DFT results

crystal  symmetry  case  method  result
UHg2  P6/mmm  (11-20) surface, 7.6 Å film  PBEsol  density of electronic states g(E) within roughly 0.2 eV on either side of the Fermi level 2.033 states/eV per atom; spin polarization near E_F 54.36 %; highest spin moment of any atom 2.625 μ_B
Au4CuGa  Cmmm  -  vdW-DF-C09  density of electronic states g(E) within roughly 0.2 eV on either side of the Fermi level 0.295 states/eV per atom
CaVGe3  P63/mmc  (11-20) surface plane, 12.3 Å film  PBEsol  density of electronic states g(E) within roughly 0.2 eV on either side of the Fermi level 0.484 states/eV per atom
Ca3YZr2N6  -  (010) film, about 10 Å thick ({11-20} on the underlying hexagonal axes), with Mg for the outermost Ca  HSE06  density of electronic states g(E) within roughly 0.2 eV on either side of the Fermi level 0.366 states/eV per atom